Calculated properties

Task: estimate the r²SCAN+U result for Li2BaMnV2O8 (space group P-3) (at 600 K).
Answer: κL along a 1.9 W/(m K), κ_lat (b axis) 1.9 W/(m K) and lattice thermal conductivity along [001] 1.6 W/(m K)

Q: What does r2SCAN give for trigonal Mg3Ta6O11 (space group #164) (600 K)?
A: The lattice contribution to the thermal conductivity is 7.5 W/(m K), the κ_lat without phonon-isotope scattering is 7.5 W/(m K), the κ_lat (grain size 100 nm) is 4.3 W/(m K), the thermal diffusivity α (lattice only) is 2.3 mm²/s, the volumetric specific heat at constant volume is 3.27 MJ/(m³ K) and the heat-capacity-weighted anharmonic linewidth-to-frequency ratio in percent is 2.1.

Task: estimate the r²SCAN+U result for orthorhombic InMoO4 (space group #65) (600 K).
Answer: κL along a 6.6 W/(m K), κ_lat (b axis) 4.3 W/(m K) and lattice thermal conductivity along [001] 12 W/(m K)

Task: estimate the r2SCAN result for monoclinic CuMoO3F2 (space group #11) (300 K).
Answer: κL along a 3.6 W/(m K), κ_lat (b axis) 2.1 W/(m K) and lattice thermal conductivity along [001] 4.0 W/(m K)